{"formula": "CuRuSr2O6 (100)", "sg": "I4/m, no. 87", "case": "7.9 Å thin film", "xc": "HSE06", "ionization energy [eV]": 5.4}
{"formula": "WMo3", "sg": "Pm-3n", "case": "neutral W vacancy, 32-atom cell", "xc": "r2SCAN", "average outward breathing displacement of the defect's nearest neighbours [Å]": -0.040, "largest atomic shift in the host crystal [Å]": 0.040}
{"formula": "CoPt3Ni2", "sg": "C2/m", "case": "(100) surface, 19.4 Å film", "xc": "r2SCAN", "work function φ [eV]": 5.0}
{"formula": "Ga3P2As", "sg": "P3m1, no. 156", "case": "neutral Ga_{i} defect, 48-atom supercell, referenced to the pure elements", "xc": "PBEsol", "remark": "doubtful", "defect formation energy [eV]": 2.4}
{"formula": "ZnNiPtHf", "sg": "F-43m, no. 216", "xc": "HSE06", "average DOS within approximately ±0.4 eV of the Fermi level [states/eV per atom]": 0.459}
{"formula": "PtBaTe", "sg": "Cmcm, no. 63", "xc": "PET-MAD-S 1.6+D3(BJ) (machine-learned potential)", "Voigt–Reuss–Hill shear modulus [GPa]": 29.52, "Young's modulus E in the Hill approximation [GPa]": 76.67, "Voigt-Reuss-Hill Poisson ratio ν_VRH": 0.299, "longitudinal sound speed in the polycrystalline material [km/s]": 3.403, "polycrystalline transverse sound velocity [km/s]": 1.824, "θD from elastic constants [K]": 198.1}
{"formula": "2H-WTe2", "sg": "P63/mmc", "xc": "HSE06", "theoretical largest eigenvalue gap in the neighborhood of the Fermi level [eV]": 1.242, "theoretical energy of the lowest unoccupied state relative to the highest occupied state [eV]": 1.242, "experiment": "WTe2 (1T'): band gap = 0.06 eV (monolayer, film, epitaxial, approximate, spin-orbit gap, STS and ARPES)"}
{"formula": "Cu2C2N2SeS", "sg": "Cm, no. 8", "xc": "r2SCAN", "remark": "doubtful", "me* [m_e]": 1.09}
{"formula": "Pt3Ge2", "sg": "Cmcm", "case": "Sc substituting for Ge (7-fold site), 1 in 12", "xc": "r2SCAN", "a-axis lattice constant [Å]": 3.480, "lattice constant b [Å]": 12.16, "lattice parameter c [Å]": 7.714, "average distance from the dopant site to its 7 nearest neighbors [Å]": 2.683, "per-atom volume change ΔV/V0 [%]": 0.727}
{"formula": "ordered Zr0.75Ti0.25N (100)", "sg": "I4/mmm, no. 139", "case": "6.7 Å thin film", "xc": "r2SCAN+SOC", "surface energy per unit area [J m⁻²]": 1.5}
{"formula": "molybdic oxide", "sg": "Pnna, no. 52", "case": "neutral Li_{i} defect, in the molybdenum-rich limit, using a cell of 32 atoms", "xc": "optB88-vdW", "remark": "doubtful: it includes the strain energy of another functional's geometry", "defect formation energy [eV]": -2.6}
{"formula": "Rb5CoTeO2", "sg": "P4/mmm", "case": "Cs substituting for Rb (10-fold site), 1 in 20", "xc": "DSH", "theoretical energy of the lowest unoccupied state relative to the highest occupied state [eV]": 1.542, "total magnetic moment per cell [μ_B]": 8, "largest local spin magnetic moment μ_spin [μ_B]": 2.335}
{"formula": "La8Ru3Pt2", "sg": "P-1", "case": "neutral Pt-on-Ru antisite (6-fold site), 26-atom cell", "xc": "PBEsol", "average DOS within approximately ±0.4 eV of the Fermi level [states/eV per atom]": 0.746}
{"formula": "Sc7Cl12", "sg": "R-3, no. 148", "case": "Y_{Sc} defect (6-fold site), 1 in every 14 substituted", "xc": "r2SCAN+SOC", "average DOS within approximately ±0.4 eV of the Fermi level [states/eV per atom]": 0.702}
{"formula": "BiSbSeTe2", "case": "P_{Sb} defect in a sheet, 1 in every 7 substituted", "xc": "r2SCAN", "a-axis lattice constant [Å]": 4.253, "z_max − z_min of the atomic positions [Å]": 7.166, "average distance from the dopant site to its 6 nearest neighbors [Å]": 2.949, "relative change in area per atom [%]": -0.684}
{"formula": "barium manganese tetrafluoride (010)", "sg": "Cmc21, no. 36", "case": "7.5 Å thin film", "xc": "HSEsol", "remark": "not the ground state", "ionization energy [eV]": 6.0}